First-principles data

S_Br (site 3 of 3) in ordered RuCl0.5Br2.5 (#38) (20% S) was studied in PBE+D3(BJ), where its average DOS within approximately ±0.4 eV of the Fermi level equals 0.682 states/eV per atom. MnFeNi2 (Pmmm) was studied in PBEsol, where its average DOS within approximately ±0.4 eV of the Fermi level equals 0.961 states/eV per atom and its largest on-site spin moment equals 2.739 Bohr magnetons. Bi_In^0 in InGa2SbBi2 (#156) (24-atom cell) was studied in PBEsol, where its average DOS within approximately ±0.4 eV of the Fermi level equals 0.168 states/eV per atom. Within PBEsol, Nb substituting for Ti (next to 6 C) in Zr2Ti2C3N (R3m) (12.5% Nb) is found to have an average DOS within approximately ±0.4 eV of the Fermi level of 0.240 states/eV per atom. Within r²SCAN, MgAl2 (#164) (remark: doubtful) is found to have an average DOS within approximately ±0.4 eV of the Fermi level of 0.347 states/eV per atom. Within r²SCAN, hexagonal YSi2 is found to have an average DOS within approximately ±0.4 eV of the Fermi level of 0.499 states/eV per atom. TaWS2Se2 (P3m1) was studied in optB88-vdW (remark: doubtful), where its average DOS within approximately ±0.4 eV of the Fermi level equals 0.345 states/eV per atom. Within PBE, a slab cut parallel to the (11-20) plane of VSe (about 7 Å thick, with P for the outermost Se) is found to have an average DOS within approximately ±0.4 eV of the Fermi level of 1.075 states/eV per atom, an electron spin polarization in an energy window around EF of 49.82 % and a largest on-site spin moment of 1.464 Bohr magnetons. Within LDA (VWN), Cu_Pd (next to 3 Ni and 9 Pd) in NiPd (#164) (16.7% Cu) is found to have an average DOS within approximately ±0.4 eV of the Fermi level of 1.486 states/eV per atom, an electron spin polarization in an energy window around EF of -46.79 %, a total spin magnetic moment of the cell of 4.622 Bohr magnetons and a largest on-site spin moment of 0.753 Bohr magnetons. Within PBEsol, O_N (next to 3 Hf and 3 Zr) in HfZr2CN2 (#156) (1 in 8) is found to have an average DOS within approximately ±0.4 eV of the Fermi level of 0.287 states/eV per atom. V_Hf^0 in Hf2GaSb3 (#115) (24-atom cell) was studied in PBEsol, where its average DOS within approximately ±0.4 eV of the Fermi level equals 0.483 states/eV per atom. Within rev-vdW-DF2, Al_Mo in NbMoSe2Te2 (#156) (1 in 4) is found to have an average DOS within approximately ±0.4 eV of the Fermi level of 0.598 states/eV per atom. Pb_Ag (site 2 of 2) in 4H-Ag (#194) (1 in 36) was studied in LAK, where its average DOS within approximately ±0.4 eV of the Fermi level equals 0.262 states/eV per atom. ordered ZrS1.5Te0.5 (#156) (under +3% of biaxial strain in the (0001) plane (on the ordered crystal's own axes)) was studied in PBE+D3(BJ), where its average DOS within approximately ±0.4 eV of the Fermi level equals 0.498 states/eV per atom. ordered Hf0.5Ti0.5N (#10) was studied in PBEsol, where its average DOS within approximately ±0.4 eV of the Fermi level equals 0.376 states/eV per atom. MoSi2C3 (#156) was studied in r²SCAN, where its average DOS within approximately ±0.4 eV of the Fermi level equals 0.260 states/eV per atom. Ni3C (R-3c) was studied in PBEsol, where its average DOS within approximately ±0.4 eV of the Fermi level equals 0.591 states/eV per atom. Within r²SCAN, BiRuO3 (#161) is found to have an average DOS within approximately ±0.4 eV of the Fermi level of 0.588 states/eV per atom. A neutral Au-on-Y antisite in B2 YAu (Pm-3m) (32-atom cell) was studied in PBEsol, where its average DOS within approximately ±0.4 eV of the Fermi level equals 0.646 states/eV per atom. Within r²SCAN, V_Si^0 in CsCl-type RuSi (32-atom cell) (remark: doubtful) is found to have an average DOS within approximately ±0.4 eV of the Fermi level of 0.242 states/eV per atom. AgCd (R-3m) was studied in LDA, where its average DOS within approximately ±0.4 eV of the Fermi level equals 0.240 states/eV per atom. P substituting for S (5-fold site) in Ba2CuHgS4 (P4/mmm) (1 in 16) was studied in PBEsol (remark: doubtful), where its average DOS within approximately ±0.4 eV of the Fermi level equals 0.204 states/eV per atom. Fe substituting for W in NbWSe4 (P-6m2) (1 in 4) was studied in rVV10, where its average DOS within approximately ±0.4 eV of the Fermi level equals 0.537 states/eV per atom, its electron spin polarization in an energy window around EF equals 18.84 %, its total spin magnetic moment of the cell equals 1.241 Bohr magnetons and its largest on-site spin moment equals 1.649 Bohr magnetons. Within PBE, zinc-blende GaBi (#216) is found to have an average DOS within approximately ±0.4 eV of the Fermi level of 0.127 states/eV per atom.